First-principles data

crystal, symmetry, case, theory, mean distance to the nearest neighbour [Å], distance between the film's outermost nuclei [Å], shortest distance between two atoms [Å]
(100)-oriented tetragonal LaPdSi surface, #109, 8.5-Å-thick slab, r2SCAN, 2.634, 6.500, 2.333